Within LDA, Ge₂SeTe (010) (Cm) (d_slab = 12.1 Å) is found to have an electron affinity (EA) of 4.43 eV.